Simulation summary

With DFT-r2SCAN, we obtain for an O atom (bonded to 1 In, 1 Ga and 1 Zn; 2.74 Å from the defect) at an O vacancy (charge 0; the missing O was bonded to 2 In and 1 Zn; nearest metals In at 1.8 Å, In at 1.8 Å, Zn at 2.9 Å, Zn at 3.4 Å and Ga at 3.6 Å) in amorphous InGaZnO4 (remark: not checked against measurements; a learned potential made the glass; with the core hole its sign may differ) an O 1s XPS binding energy shift (initial-state approximation) referenced to the mean of all O sites in the defect-free film of -0.72 eV and an initial-state O 1s core-level binding energy shift relative to the same atom in the defect-free structure of 0.23 eV.